Neutral Zn<sub>Te</sub> (site 3 of 3) in ZnCd<sub>7</sub>Se<sub>5</sub>Te<sub>3</sub> (Pm, monoclinic) (32 atoms per supercell) was studied in hybrid DFT (HSE06), where its mean outward NN displacement Δr around the defect equals -0.141 Å and its largest atomic shift in the host crystal equals 0.900 Å.
A neutral Cd-on-Mg antisite in Mg2CdZn2O5 (R-3m) (40-atom cell, from the pure elements) was studied in PET-OMat-S+D3(BJ) (machine-learned potential), where its ΔE<sub>f</sub> equals 4.12 eV.
Within OFR2, Ge substituting for Co in C15 TiCo2 (Fd-3m) (1 in 16) is found to have a DOS within ~0.4 eV of E<sub>F</sub> of 1.361 states/eV per atom.
the (100) InAg<sub>4</sub>Au surface (Cmmm, orthorhombic) (8.2-Å-thick slab) was studied in DFT (PBEsol), where its surface energy σ equals 1.07 J m⁻².
P substituting for Cu in LaCuO3 (R-3c) (1 in 8) was studied in HSEsol (remark: doubtful: the cells may differ in a second way, such as a distortion that only some of them made, so their differences needn't come from the stated change), where its DOS within ~0.4 eV of E<sub>F</sub> equals 0.063 states/eV per atom.
Within optB88-vdW, Ge7SbSSe6Te (P1) (close pair) (remark: doubtful: it includes the strain energy of another functional's geometry) is found to have a pair association energy (negative favors association) of -0.320 eV.
the (100) TcSrO<sub>3</sub> surface (C2/m, monoclinic) (18.2-Å-thick slab) was studied in HLE17, where its E<sub>vac</sub> − E<sub>VBM</sub> equals 5.01 eV.
Within DFT (LDA), the (001) ZnAg<sub>2</sub>F<sub>5</sub> surface (Cmcm, orthorhombic) (10.6-Å-thick slab) is found to have a surface energy σ of 0.33 J m⁻².
the (11-20) TaZr<sub>2</sub>C<sub>2</sub>N surface (P3m1, trigonal) (4.8-Å-thick slab) was studied in hybrid DFT (HSE06), where its DOS within ~0.2 eV of E<sub>F</sub> equals 0.253 states/eV per atom.
Neutral H<sub>i</sub> in AgBa<sub>3</sub>Sb<sub>2</sub>O<sub>9</sub> (P-3m1, trigonal) (pure-element reservoirs, 45-atom supercell) was studied in PET-MAD-S 1.6 (machine-learned potential), where its ΔE<sub>f</sub> equals -1.06 eV.
Neutral Sr<sub>Ba</sub> in Zn<sub>2</sub>SrBa (P4/mmm, tetragonal) (32 atoms per supercell) was studied in r²SCAN+D4+SOC, where its DOS within ~0.4 eV of E<sub>F</sub> equals 0.739 states/eV per atom.
P<sub>Se</sub> in Cu<sub>3</sub>AsSe<sub>4</sub> (P-43m, cubic) (25% P doping) was studied in LDA (VWN), where its DOS within ~0.4 eV of E<sub>F</sub> equals 0.472 states/eV per atom.